PdAu3, thin (111)-oriented layer, about 9 Å thick, with Fe for the outermost Au; vdW-DF-cx; WF 4.5 eV
HfMoCN(11-20) in P3m1, trigonal, 8.8 Å film; LDA; WF 4.3 eV
SnO in Pbcm; vdW-DF-cx; ΔEf -1.4 eV atom⁻¹ [experiment: SnO (tetragonal, P4/nmm): formation enthalpy = -1.48 eV/atom]
MnFeNi in P3m1, trigonal; MACE-MPA-0 (machine-learned potential); lowest optical phonon frequency at Γ (imaginary shown as negative) 103.3 1/cm
BC8 silicon(001), 6.7 Å film, hydrogen-capped; r2SCAN; ionization potential (IP) 4.5 eV
ordered Mg0.25Hg0.25Zn0.5S in P3m1, trigonal; HSE06; calculated widest DOS gap near the Fermi level EF 2.094 eV; calculated E_gap (HOMO-LUMO) 2.094 eV
AuTlSe2(100) in I-4m2, tetragonal, 9.2 Å film; PBEsol; density of electronic states g(E) within roughly 0.2 eV on either side of the Fermi level 0.347 states/eV per atom
CoFe(100) in Cmmm, orthorhombic, 5.6 Å film; r2SCAN; density of electronic states g(E) within roughly 0.2 eV on either side of the Fermi level 0.591 states/eV per atom; spin polarization near the Fermi level -56.96 %; highest spin magnetic moment among all atomic sites 3.134 Bohr magnetons
ordered Al0.75In0.25N in P-43m, cubic, neutral vacant In site, 32-atom cell; SCAN; total spin magnetic moment of the cell 3 Bohr magnetons; highest spin magnetic moment among all atomic sites 0.488 Bohr magnetons
Zn2CdS3(100) in Cmc21, orthorhombic, 5.9 Å film; r2SCAN; calculated minimum direct band gap 3.107 eV
Al2O3 (alumina), thin (0001)-oriented layer, about 13 Å thick, with In for the outermost Al; HSE06@PBE; calculated minimum direct band gap 3.614 eV
ordered Hf0.75Zr0.25O2 in I-42m, tetragonal; PBEsol; calculated density 9.504 g/cm3; mean nearest-neighbor separation 2.063 angstrom; lattice parameter a 5.051 angstrom; lattice parameter c 10.34 angstrom; mean nearest-neighbour (NN) distance of zirconium for a coordination number of 4 2.071 angstrom; mean nearest-neighbour (NN) distance of hafnium for a coordination number of 4 2.062 angstrom